Task: estimate the HSE06 result for substitutional rhodium on the gallium site in wurtzite GaN (charge +1, spin 1/2, about C1 symmetry, nucleus: Ga with 4 N at 1.93 to 1.94 Å, 3.27 Å from the atom with the most spin).
Answer: ⁶⁹Ga quadrupolar coupling constant C$_{Q}$ 8.40 MHz, asymmetry parameter of the electric-field-gradient (EFG) tensor 0.53, site spin magnetisation (Voronoi-cell integration) 0.011 electrons, l = 0 projected spin population in the atom's PAW sphere 0.001 electrons, p-projected spin magnetization within the atom's PAW sphere 0.003 electrons and d-orbital spin population in the atom's PAW sphere 0.006 electrons

Task: estimate the DD-PBE0 on HSE06 geometries result for a defect pair of substitutional chlorine on the oxygen site and substitutional zinc on the gallium site in monoclinic Ga$_{2}$O$_{3}$ (charge +1, spin 1/2, on the Ga site with 4 O at a mean 1.84 Å and the O site with 3 Ga at a mean 1.91 Å, about C1 symmetry, nucleus: Ga with 4 O at 1.82 to 1.88 Å, 3.12 Å from the atom with the most spin).
Answer: ⁶⁹Ga quadrupolar coupling constant C$_{Q}$ 21.9 MHz and site spin magnetisation (Voronoi-cell integration) -0.004 electrons